orthorhombic AgSbO [Pnma, #62] by hybrid DFT (HSE06) (remark: doubtful: it includes the strain energy of another functional's geometry) -> heat of formation -0.28 eV atom⁻¹